Hg0.4375Cd0.5625Se0.8125Te0.1875/zinc telluride heterostructure, coherently strained to (001)-oriented GaSb by HSE06 with spin–orbit coupling => electron barrier from the first layer into the second layer 1.74 eV, hole barrier from the first layer into the second layer -0.262 eV, computed band gap Eg of the first layer 0.483 eV, computed band gap Eg of the second layer 1.96 eV
Zn0.375Cd0.625S0.0625Se0.9375/AlSb0.5As0.5 heterostructure, coherently strained to (110)-oriented ZnS0.25Te0.75 by HSE06 with spin–orbit coupling (remark: this method failed a lab check: barrier for electrons) => electron barrier from the first layer into the second layer 0.895 eV
ZnO/Cd0.125Zn0.875O on In0.125Ga0.875N(0001) by HSE06 with spin–orbit coupling => electron barrier from the first layer into the second layer -0.289 eV, computed band gap Eg of the first layer 2.47 eV, computed band gap Eg of the second layer 2.12 eV
GaSb0.4375As0.5625/GaSb0.8125As0.1875 heterostructure, coherently strained to (001)-oriented InP by HSE06 with spin–orbit coupling => electron barrier from the first layer into the second layer 0.253 eV, hole barrier from the first layer into the second layer -0.314 eV, computed band gap Eg of the first layer 0.690 eV, computed band gap Eg of the second layer 0.630 eV
In0.1875Ga0.8125As0.5625Sb0.4375/In0.875Al0.125As0.1875P0.8125 heterostructure, coherently strained to (001)-oriented InP by HSE06 with spin–orbit coupling => electron barrier from the first layer into the second layer 0.0550 eV, hole barrier from the first layer into the second layer 0.776 eV, computed band gap Eg of the first layer 0.576 eV, computed band gap Eg of the second layer 1.41 eV
PbZrO3/KTaO3 on Sr0.5Pb0.5Hf0.5Sn0.5O3(001) by a dielectric-dependent hybrid with spin–orbit coupling (remark: this method failed a lab check: barrier for electrons) => electron barrier from the first layer into the second layer -0.689 eV
In0.1875Ga0.8125Sb/In0.25Al0.75As0.5Sb0.5 on InAs0.875Sb0.125(001) by HSE06 with spin–orbit coupling => electron barrier from the first layer into the second layer 0.344 eV, hole barrier from the first layer into the second layer 0.580 eV, computed band gap Eg of the first layer 0.404 eV, computed band gap Eg of the second layer 1.33 eV
barium stannate/BaTi0.5Hf0.5O3 heterostructure, coherently strained to (001)-oriented BaSnO3 by a dielectric-dependent hybrid with spin–orbit coupling (remark: this method failed a lab check: barrier for electrons) => electron barrier from the first layer into the second layer 1.55 eV
gallium antimonide/In0.625Ga0.375As0.875Sb0.125 heterostructure, coherently strained to (001)-oriented GaSb by HSE06 with spin–orbit coupling => electron barrier from the first layer into the second layer -0.850 eV, hole barrier from the first layer into the second layer 0.366 eV, computed band gap Eg of the first layer 0.589 eV, computed band gap Eg of the second layer 0.106 eV
Al0.125Ga0.875As0.8125P0.1875/Al0.25Ga0.75As0.375P0.625 heterostructure, coherently strained to (001)-oriented GaAs by HSE06 with spin–orbit coupling => electron barrier from the first layer into the second layer -0.00844 eV, hole barrier from the first layer into the second layer 0.188 eV, computed band gap Eg of the first layer 1.60 eV, computed band gap Eg of the second layer 1.78 eV
Cd0.5Zn0.5Se/Cd0.625Mg0.375S0.5625Se0.4375 heterostructure, coherently strained to (001)-oriented Zn0.75Cd0.25Se by HSE06 with spin–orbit coupling => electron barrier from the first layer into the second layer 0.118 eV, hole barrier from the first layer into the second layer 0.555 eV, computed band gap Eg of the first layer 1.73 eV, computed band gap Eg of the second layer 2.40 eV
Al0.875Ga0.125P0.0625Sb0.9375/In0.25Al0.75As0.375Sb0.625 heterostructure, coherently strained to (001)-oriented InAs by HSE06 with spin–orbit coupling => electron barrier from the first layer into the second layer -0.0825 eV, hole barrier from the first layer into the second layer 0.107 eV, computed band gap Eg of the first layer 1.41 eV, computed band gap Eg of the second layer 1.44 eV